open-framework silicon (Si24), T = 300 K by r²SCAN => κ-weighted median phonon group velocity for transport along the most conductive direction 3.8 km/s, median heat-carrier lifetime in the most thermally conductive direction 59 ps
barium phosphide (BaP10) (Cmc2_1, no. 36), T = 600 K by r²SCAN => κ-weighted median phonon group velocity for transport along the most conductive direction 2.3 km/s, median heat-carrier lifetime in the most thermally conductive direction 2.0 ps